Computed values

When GaInS₂Se (Cmc2₁) is calculated with rVV10, the formation enthalpy is -0.66 eV atom⁻¹.
We ran DFT-PBEsol on Y₃Se₂(101̄1) surface (R3̄c) (d_slab = 11.3 Å) and found that its work function is 3.14 eV.
We ran DFT-r2SCAN on platinum at the cobalt position in Al₃CoTi₄ (Cm) (substitution level 1/5) and found that its ΔE_sub is -1.65 eV.
We ran r²SCAN+D3(BJ) on lead at the tantalum position in 2H-TaSe₂ (P6₃/mmc) (12.5% Pb doping) and found that its a-axis lattice constant is 3.513 Å, its unit cell dimension c is 13.01 Å, its avg. dopant–NN distance (6 neighbors) is 2.820 Å and its lattice volume change on a per-atom basis is 4.101 %.
When Zn₂C₂P₃N (Cc) is calculated with DFT-r2SCAN, the average electron effective mass is 0.86 m_e.
We ran DFT-HSE06 on Zn₂Ca₃Ge₄ (C2/m) and found that its calculated band gap is 0.00 eV.
We ran HSE12s on a two-dimensional crystal of AuLaSTe (R3̄m) (2-layer stack) (remark: doubtful) and found that its calculated band gap is 0.39 eV.
We ran DFT-HSE06 on a neutral missing hydrogen atom (10-fold site) in a sheet of LuH₂Br (32 atoms per supercell) and found that its calculated max. energy gap near E_F is 1.808 eV and its calculated energy gap between occupied and unoccupied states is 0.000 eV.
We ran DFT (LDA) on the (100) surface of KMoPO5Cl (P4/nmm) (6.4 Å film) and found that its net magnetization is 0.11 μB/atom.
We ran DFT-PBEsol on magnesium at the silver position in GaZn₂AgO₄ (I4̄2m) (substitution level 1/4) and found that its ΔE_sub is -4.19 eV.
When a neutral sulfur interstitial in InTi₃S₆ (P3̄m1) (30 atoms per supercell, pure elements as reference) is calculated with PET-OMat-S (machine-learned potential) (remark: doubtful: it includes the strain energy of another functional's geometry), the formation energy E_f is 0.16 eV.
When a neutral hydrogen interstitial in SnGe₅Si₈ (R3m) (42 atoms per supercell, pure elements as reference) is calculated with DFT (LDA) (remark: doubtful: it includes the strain energy of another functional's geometry), the formation energy E_f is 1.14 eV.
When tin at the germanium position in MoTi₂Ge₂Si₄ (C222) (substitution level 1/8) is calculated with DFT-HSE06, the average DOS within approximately ±0.4 eV of the Fermi level is 0.247 states/eV per atom.
We ran PET-MAD-S 1.6+D3(BJ) (machine-learned potential) on a two-dimensional crystal of ZrTeS₄ (C2/m) (1 monolayer) and found that its formation enthalpy is -0.88 eV atom⁻¹.
When CrTiAs(101̄0) surface (P6̄2m) (d_slab = 5.7 Å) is calculated with DFT-PBEsol, the average DOS within approximately ±0.2 eV of the Fermi level is 0.677 states/eV per atom, the spin polarization near the Fermi level is -22.15 % and the highest spin magnetic moment among all atomic sites is 2.174 μ_B.
We ran PET-MAD-S 1.6 (machine-learned potential) on Ti2IrRh (Cmcm) and found that its mean atomic volume is 15.4 Å³/atom.
We ran DFT-HSE06 on VNb₃N₄(112̄0) surface (P3m1) (d_slab = 6.2 Å) and found that its calculated band gap is 0.47 eV.
When the (100) surface of Pt3Ni (I4/mmm) (7.7 Å film) is calculated with DFT-PBEsol, the work function is 5.56 eV.
When a neutral Ir vacancy in Fr4IrO4 (C2/m) (36-atom cell, from the pure elements) is calculated with DFT-PBEsol (remark: not the ground state), the formation energy E_f is 5.09 eV.
We ran DFT-r2SCAN on titanium at the chromium position in a sheet of CrI₃ (substitution level 1/8) and found that its EA is 4.74 eV.
We ran DFT-PBEsol on a neutral nitrogen interstitial in PbCl2-type CaF₂ (48 atoms per supercell) and found that its total spin moment per cell is 1 μ_B and its highest spin magnetic moment among all atomic sites is 0.490 μ_B.
We ran DFT-PBEsol on the (10-10) surface of Ti6CoSe2 (P-62m) (17.8 Å film) and found that its surface energy per unit area is 1.55 J/m2.
When Sb substituting for Pd in Pd3In (Pm-3m) (1 in 24) is calculated with DFT-r2SCAN, the avg. dopant–NN distance (12 neighbors) is 2.865 Å and the lattice volume change on a per-atom basis is 1.360 %.
When GaRhRuZr(1 1 0) surface (F4̄3m) (d_slab = 4.4 Å) is calculated with SCAN+rVV10, the calculated band gap is 0.00 eV.
We ran DFT-HSE06 on YLuO₄(0 1 0) surface (Cm) (d_slab = 9.1 Å) and found that its VBM depth below vacuum is 4.92 eV.
When a neutral arsenic-on-niobium antisite defect (site 1 of 6) in ordered Ta₀.₂₅Nb₀.₇₅As₀.₂₅P₀.₇₅ (Cm) (32 atoms per supercell) is calculated with HISS, the average DOS within approximately ±0.4 eV of the Fermi level is 0.234 states/eV per atom.
When ordered Ga₀.₅Al₀.₅P₀.₂₅As₀.₇₅ (Pmm2) is calculated with DFT-r2SCAN, the incompressibility is 78 GPa.
We ran DFT-PBEsol on TiMnF₆ (Fm3̄m) (remark: doubtful) and found that its reciprocal of the direction-averaged inverse hole effective mass is 1.416 m_e.
We ran MACE-MPA-0 (machine-learned potential) on Ag substituting for Ni in B2 NiAl (Pm-3m) (1 in 16) and found that its ΔE_sub is 1.79 eV.
We ran DFT-PBEsol on Ga₅Cd₃Mg (Fmm2) and found that its incompressibility is 57 GPa.
We ran DFT-r2SCAN on Pt₄Co₂Cu₂Fe (Cm) and found that its average DOS within approximately ±0.4 eV of the Fermi level is 0.608 states/eV per atom, its spin polarization near the Fermi level is -49.06 %, its highest spin magnetic moment among all atomic sites is 3.261 μ_B and its ΔE_mix vs. C2/m Fe₃Co₂Pt₄ and C2/m Cu₃Co₂Pt₄ is 9.846 meV per atom.
When GaIn₂P₂Sb(1 0 0) surface (I4̄m2) (d_slab = 10.5 Å) is calculated with PBEsol+D3(BJ), the calculated band gap is 0.37 eV.